[DFT-PBEsol] Al/Rh(111) (single adatom, B step, triangular microfacet): shortest distance to an Rh atom at the bottom of the step = 2.42 Å, q_Bader at the step foot = 1.37 e, absolute Hirshfeld spin magnetic moment at the base of the step = 0.00 μ_B